DFT results

crystal	symmetry	system	method	average volume per atom [A^3/atom]
In3Sb	Pmm2	-1.2% equibiaxial strain in (100)	r²SCAN	27